| Formula | Symmetry | Theory | Pd 4d partial density of states at the Fermi level per eV per Pd atom | Cu 3d partial density of states at the Fermi level per eV per Cu atom | Al 3p partial density of states at the Fermi level per eV per Al atom |
|---|---|---|---|---|---|
| AlCu2Pd8 | No. 12 | r²SCAN | 0.92 | 0.24 | 0.17 |